Calculated properties

Calculations on the (010) surface of In2MnNiO6 (P21/c) (10.6 Å film) with PBEsol+U (remark: doubtful: it includes the strain energy of another functional's geometry) yield a surface energy of 1.6 J/m².